Simulation summary

[optB88-vdW on rev-vdW-DF2 geometries] unmodified cobalt (0001), ordered monolayer of the alcohol C4H10O (R-OH → RO* + ½ H2, R = butyl), packing density 5.44 molecules/nm², 2 per supercell (remark: not checked against measurements; uncertain by about 0.2 μB): adsorption-induced change in the spin magnetic moment of the ferromagnetic slab = 0.0 μB per molecule